Formula  Symmetry  Method  Result
Na$_{2}$OsTaO$_{6}$  P2$_{1}$/c  r2SCAN  density 7.49 g cm⁻³; E$_{coh}$ 5.69 eV atom⁻¹; total density of states (TDOS) at E$_{F}$ 0.053 per eV per atom
SrCu$_{2}$S$_{2}$  P-3m1  DD-r2SCANH with spin-orbit coupling  offset of the lowest direct gap above the band gap computed with DD-r²SCANH 0.00 eV
Fe$_{3}$Ni$_{3}$Ge$_{2}$  P-4m2  r2SCAN  elastic shear modulus 56 GPa; modulus of elasticity 153 GPa
rhombohedral NdSn₄As₅  R3̄m, #166  r2SCAN  atomic volume 24.8 Å3/atom